Calculated properties

r²SCAN gives H_O in low-density a-InGaZnO4 (4.75 g/cm³) (sample of 24 electron-trapping sites, Fermi energy at the conduction band edge) (remark: a learned potential made the glass; not checked against measurements) a percentage of sites whose stable charge state is +1 of 100 %.